Computed values

formula, case, theory, "distance from the Si atom to its nearest neighbour, O (charge +4) [Å]", "distance from the Si atom to its nearest neighbour, O (charge +2) [Å]"
rutile germanium(IV) oxide, Si_i defect, r2SCAN, 1.60, 1.65